When SrBa2NP [P4/mmm] is calculated with LDA (remark: without LO-TO splitting), the ω_max(Γ) is 215 cm⁻¹.

When CdRb2F4 [I4/mmm] (+0.8% isotropic strain within the (001) plane) is calculated with r2SCAN (remark: without LO-TO splitting), the ω_max(Γ) is 407 cm⁻¹.

When Sb2Se2Te [R3m] (+2.4% uniaxial strain parallel to [1-100]) is calculated with r2SCAN+D3(BJ) (remark: without LO-TO splitting), the ω_max(Γ) is 192 cm⁻¹.

We ran PBEsol on Fe2Al3Ga [C2] (remark: without LO-TO splitting) and found that its ω_max(Γ) is 485 cm⁻¹.